DFT results

SevenNet-0 (machine-learned potential) run on BaCoNiP2 (space group I-4m2) finished: lowest zone-centre optic mode frequency (negative when imaginary) = 78.82 cm⁻¹
HSE06+D3(BJ) run on GaInS2Se (space group Cmc21) finished: lowest zone-centre optic mode frequency (negative when imaginary) = 41.48 cm⁻¹
DFT-PBEsol run on Ag2LaSrSi2 (space group P-3m1) finished: lowest zone-centre optic mode frequency (negative when imaginary) = 82.53 cm⁻¹
EAM (force field) run on CuPt2W (space group P4/mmm) finished: lowest zone-centre optic mode frequency (negative when imaginary) = 70.40 cm⁻¹
DFT-PBEsol run on LaAuZnP2 (space group P3m1) finished: lowest zone-centre optic mode frequency (negative when imaginary) = 53.68 cm⁻¹
DFT-r2SCAN run on carbon (space group Fd-3m), +2.4% uniaxial strain along [111] finished: lowest zone-centre optic mode frequency (negative when imaginary) = 1249 cm⁻¹, average lattice thermal conductivity at room temperature = 2053 W/m-K, phonon thermal conductivity perpendicular to the c-axis at room temperature = 2092 W/m-K, κL,c(300 K) = 1975 W/m-K, mean κ_lat of the monoisotopic crystal at room temperature = 2921 W/m-K [experiment: unstrained C (diamond, Fd-3m): thermal conductivity = 2000 W/(m K) (type I), thermal conductivity = 2000 W/(m K) (293 K)]
SevenNet-0 (machine-learned potential) run on Ba4SbBiO (space group I4mm) finished: lowest zone-centre optic mode frequency (negative when imaginary) = 35.46 cm⁻¹
DFT-r2SCAN run on ZrRu2Sn (space group Fm-3m), -0.5% biaxial strain in the (001) plane finished: lowest zone-centre optic mode frequency (negative when imaginary) = 186.5 cm⁻¹
DFT-HSE06 run on Pd3NbMg2 (space group P4/mmm) finished: lowest zone-centre optic mode frequency (negative when imaginary) = 82.89 cm⁻¹
DFT-r2SCAN run on In4Al3As2Bi5 (space group R3m) finished: lowest zone-centre optic mode frequency (negative when imaginary) = 18.07 cm⁻¹
DFT-HSE06 run on NiMgP (space group P4/nmm) finished: lowest zone-centre optic mode frequency (negative when imaginary) = 123.8 cm⁻¹
DFT-r2SCAN run on WCo2 (space group Fd-3m), on the lattice of TaCo2 finished: lowest zone-centre optic mode frequency (negative when imaginary) = 89.68 cm⁻¹
MACE-MPA-0 (machine-learned potential) run on HfTi2Sr3O9 (space group P-3m1) finished: lowest zone-centre optic mode frequency (negative when imaginary) = -46.15 cm⁻¹
MACE-MPA-0 (machine-learned potential) run on ZnTi2 (space group P63/mmc) finished: lowest zone-centre optic mode frequency (negative when imaginary) = 61.83 cm⁻¹
DFT-r2SCAN run on Ta2Si (space group I4/mcm), +1.2% uniaxial strain along [100] finished: lowest zone-centre optic mode frequency (negative when imaginary) = 112.1 cm⁻¹
DFT-PBEsol run on In2SnPd (space group Cmmm) finished: lowest zone-centre optic mode frequency (negative when imaginary) = -31.80 cm⁻¹